Simulation summary

Formula; Space group; Method; Maximum magnetic moment on an individual atom [μB]; Saturation magnetization [T]; Spin polarization ratio at the Fermi energy (absolute value) [%]; E(lowest non-FM order) − E(FM) [meV per magnetic atom]
V₂MgSe₄; P2₁/m, monoclinic; r²SCAN+rVV10; 1.93; 0.33; 100; 9